r2SCAN ΔSCF run on underdense amorphous InGaZnO4 of density 5.24 g/cm³, O atom (neighbours Zn at 1.97 Å (which has 4 O), Zn at 1.99 Å (4 O), In at 2.15 Å (4 O), In at 2.20 Å (6 O); 2.56 Å from the defect) at an O vacancy holding one H (charge +1; as H on metal; the missing O was bonded to 2 In and 1 Zn; nearest metals In at 2.0 Å, In at 2.1 Å, Zn at 2.2 Å, Zn at 3.1 Å and Ga at 3.2 Å) (remark: not checked against measurements; a learned potential made the glass; without the cell's charged background, about 0.2 eV higher per unit of positive charge) finished: core-level O 1s binding-energy shift (relative to its element's mean in the defect-free film) = 0.11 eV